Calculated properties

| crystal | symmetry | system | theory | remark | result |
|---|---|---|---|---|---|
| Ba2TiO4 | P21/c | interstitial Ba | HSE06 | further charges may be stable | emission width at 300 K (hole capture at charge +1) 0.68 eV |
| tetragonal Ga4GeSb2Te | I-42m | point defect F_Te | r²SCAN+rVV10 with HSE06 band edges | - | emission width at 300 K (hole capture at charge 0) 0.28 eV |
| monoclinic BiSb3O9 | P21/m | point defect Ni_Sb, Wyckoff position 4f (0.47, 0.01, 0.7) | r²SCAN with HSE06 band edges | - | emission width at 300 K (electron capture at charge 0) 0.55 eV |
| anticotunnite Li2O | - | point defect Zn_Li, on the 4c site with fractional coordinates (0.14, 0.25, 0.58) | r²SCAN with HSE06 band edges | - | emission width at 300 K (hole capture at charge -1) 0.81 eV |
| triclinic La2Si2O7 | P1 | point defect Mg_La, site at 0.06 0.53 0.48, multiplicity 1, Wyckoff letter a | r²SCAN with HSE06 band edges | further charges may be stable | emission width at 300 K (electron capture at charge 0) 0.80 eV |
| orthorhombic CaPdP2O7 | Imma | point defect Pd_Ca | r²SCAN with HSE06 band edges | further charges may be stable | emission width at 300 K (hole capture at charge -1) 0.39 eV |
| rhombohedral RbYS2 | R-3m | point defect Mg_Y | r²SCAN+rVV10 with HSE06 band edges | - | emission width at 300 K (electron capture at charge 0) 0.51 eV |
| rhombohedral CaZr(SO4)3 | R3c | point defect v_Ca | r²SCAN with HSE06 band edges | - | emission width at 300 K (electron capture at charge -1) 0.97 eV |